First-principles data

wurtzite ZnO(10-10) hydroxylated to 3.0 terminal and 3.0 bridging OH plus 3.0 adsorbed H2O per nm², surface O atom (bonded to Zn, and to W of the adsorbate; 0.2 Å above the adsorbate-free surface's top heavy atom) beside the adsorbed product of the step O-H* + WF6 → O-WF5* + HF, adsorption density 0.75 nm⁻²
functional: r2SCAN+rVV10
remark: the product may have lower forms
bond length O-Zn: 1.95 Å
bond length O-W (to the adsorbate): 1.76 Å